According to RPBE on rescaled PBEsol geometries, a (833) slab of Mo in Im-3m (unreconstructed, vicinal to (211)) (remark: not checked against measurements) has a WF of 3.79 eV. Experimentally, Mo (Im-3m) has a work function of 4.24 eV (average value).

At the LDA on rescaled PBEsol geometries level, the (6 5 -1)-oriented surface of NiAl in Pm-3m (unreconstructed, vicinal to (110)) (remark: not checked against measurements) shows a WF of 4.87 eV.

At the r2SCAN+rVV10 level, In-substituted Co(0001) with 25% In in the first atomic layer (remark: the added element's arrangement is assumed) shows a WF of 4.26 eV.

According to r2SCAN+rVV10, θ-TaN(0001), with a full layer of NH in the places of the next N (remark: the program warned about an electronic state; the slab's magnetism may be an artefact; an idealized termination) has a WF of 2.89 eV.

According to r2SCAN+rVV10, Ag-substituted Ta(110) with 25% Ag in the first atomic layer (remark: the added element's arrangement is assumed) has a WF of 4.55 eV.

At the DFT-r2SCAN level, a (100) slab of RuSi in Pm-3m (17.5 Å slab, relaxed in the 1×1 cell, cut between atomic planes 1.46 Å apart, with Ru outermost on one side and Si on the other) (remark: r2SCAN probably overstates the clean faces' magnetism) shows a WF (on the side cut with Ru outermost) of 4.23 eV and a WF (on the side cut with Si outermost) of 5.31 eV.

At the optB88-vdW//rev-vdW-DF2 level, a (201) slab of PdAl in P213 (outer planes as cut: Pd/Pd/Pd/Pd at depths of 0.0/0.2/0.6/0.8 Å) (remark: not checked against measurements) shows a WF of 4.58 eV.

According to DFT-PBEsol, Cu(100) with Ru in a quarter of its top layer (remark: the added element's arrangement is assumed) has a WF of 4.93 eV.